Simulation summary

Task: estimate the DFT-r2SCAN result for the Hf_Y defect (5-fold site) in orthorhombic Y4C5 (space group Pbam) (substituted fraction x = 1/16).
Answer: substitution energy -0.4 eV

Q: What does DFT-PBEsol give for the Zn_Mn defect in tetragonal Cs2MnF5 (space group P4/mmm) (substituted fraction x = 1/4) (remark: not the ground state; doubtful: two programs disagree under PBEsol)?
A: The substitution energy is 0.5 eV.

Q: What does DFT (LDA) give for the Zr_W defect in tetragonal VWCr2 (space group P4/mmm) (substituted fraction x = 1/8) (remark: doubtful: it includes the strain energy of another functional's geometry)?
A: The substitution energy is 1.0 eV.

Q: What does MACE-MPA-0 (machine-learned potential) give for the Ge_Al defect (site 2 of 5) in monoclinic In3Al5PAs7 (space group Cm) (substituted fraction x = 1/15)?
A: The substitution energy is 1.3 eV.